Calculated properties

## Ba2Ir2Zn3Ga (space group Cm)
DFT (r2SCAN) results
energy width ΔE of the hyperbolic window: 0.00 eV
average interband ε₂ between 800 and 2500 nm: 29

## SrIrPdGaSn (space group P4/nmm)
DFT (r2SCAN) results
energy width ΔE of the hyperbolic window: 0.00 eV
average interband ε₂ between 800 and 2500 nm: 33

## Ca3Au4Ge2 (space group C2/m)
DFT (r2SCAN) results
energy width ΔE of the hyperbolic window: 0.00 eV
average interband ε₂ between 800 and 2500 nm: 30

## Ni9Ge2Si (space group P4/mmm)
DFT (r2SCAN) results
energy width ΔE of the hyperbolic window: 0.00 eV
average interband ε₂ between 800 and 2500 nm: 57

## PtSbTe4 (space group P2/m)
r2SCAN+rVV10 results
energy width ΔE of the hyperbolic window: 0.00 eV
average interband ε₂ between 800 and 2500 nm: 40

## Zr3CN2 (space group Immm)
DFT (r2SCAN) results
energy width ΔE of the hyperbolic window: 0.00 eV
average interband ε₂ between 800 and 2500 nm: 11

## ZrTi2Fe (space group P4/mmm)
DFT (r2SCAN) results
energy width ΔE of the hyperbolic window: 0.00 eV
average interband ε₂ between 800 and 2500 nm: 41

## Sc2Pt2Ga (space group C2/c)
DFT (r2SCAN) results
energy width ΔE of the hyperbolic window: 0.00 eV
average interband ε₂ between 800 and 2500 nm: 43

## Ho2Te5 (space group Cmcm)
r2SCAN+rVV10 results
energy width ΔE of the hyperbolic window: 1.78 eV
average interband ε₂ between 800 and 2500 nm: 11

## Y4Ir3Ga (space group Pmm2)
DFT (r2SCAN) results
energy width ΔE of the hyperbolic window: 0.00 eV
average interband ε₂ between 800 and 2500 nm: 44

## Au2Sn (space group Pnma)
DFT (r2SCAN) results
energy width ΔE of the hyperbolic window: 0.00 eV
average interband ε₂ between 800 and 2500 nm: 61

## Ca8Mg2Au (space group C2/m)
DFT (r2SCAN) results
energy width ΔE of the hyperbolic window: 0.00 eV
average interband ε₂ between 800 and 2500 nm: 27

## Ca3Ag2Al4 (space group C2/m)
DFT (r2SCAN) results
energy width ΔE of the hyperbolic window: 0.00 eV
average interband ε₂ between 800 and 2500 nm: 32

## Sc2PtZn (space group P4/mmm)
DFT (r2SCAN) results
energy width ΔE of the hyperbolic window: 0.00 eV
average interband ε₂ between 800 and 2500 nm: 23

## Mg3AuZn8 (space group R3m)
DFT (r2SCAN) results
energy width ΔE of the hyperbolic window: 0.00 eV
average interband ε₂ between 800 and 2500 nm: 63

## Ti4MoPd (space group P4/mmm)
DFT (r2SCAN) results
energy width ΔE of the hyperbolic window: 0.00 eV
average interband ε₂ between 800 and 2500 nm: 55